Simulation summary

1. Ti2Fe4O9 in P-3: r2SCAN density 5.03 g cm⁻³, ΔE vs. competing phases 33 meV atom⁻¹, E_coh 5.83 eV per atom
2. TlGa32Al15O72 in P3: r2SCAN density 5.90 g cm⁻³, ΔE vs. competing phases 32 meV atom⁻¹, E_coh 5.34 eV per atom
3. Hf2NiGe in P21/m: r2SCAN density 11.71 g cm⁻³, ΔE vs. competing phases 39 meV atom⁻¹, E_coh 5.97 eV per atom, density of states at the Fermi energy 0.61 per eV per atom
4. K2O2 in Cmce: r2SCAN density 2.44 g cm⁻³, ΔE vs. competing phases -92 meV atom⁻¹, E_coh 3.02 eV per atom; vs experiment: density = 2.4 g/cm³
5. GaAl3N4 in Pm: r2SCAN density 4.03 g cm⁻³, ΔE vs. competing phases 4 meV atom⁻¹, E_coh 5.48 eV per atom
6. CoLaSi in P4/nmm: rev-vdW-DF2 density 6.43 g cm⁻³, ΔE vs. competing phases -59 meV atom⁻¹, density of states at the Fermi energy 0.46 per eV per atom
7. pyrophyllite dehydroxylate (Al2Si4O11): r2SCAN+rVV10 density 2.62 g cm⁻³, ΔE vs. competing phases 56 meV atom⁻¹, E_coh 6.52 eV per atom
8. Ti2In2N in R-3m: r2SCAN density 6.92 g cm⁻³, ΔE vs. competing phases 74 meV atom⁻¹, E_coh 4.69 eV per atom, density of states at the Fermi energy 0.57 per eV per atom
9. BaNiF4 in Cmc21: r2SCAN density 5.21 g cm⁻³, ΔE vs. competing phases 2 meV atom⁻¹, E_coh 4.94 eV per atom
10. monoclinic fergusonite lutetium niobate: r2SCAN density 7.75 g cm⁻³, ΔE vs. competing phases -105 meV atom⁻¹, E_coh 7.11 eV per atom
11. LaAuTe2 in Pbcm: r2SCAN+rVV10 density 8.41 g cm⁻³, ΔE vs. competing phases 25 meV atom⁻¹, E_coh 4.47 eV per atom
12. GaZr2O in P63/mmc: r2SCAN density 7.05 g cm⁻³, E_coh 5.82 eV per atom, density of states at the Fermi energy 0.612 per eV per atom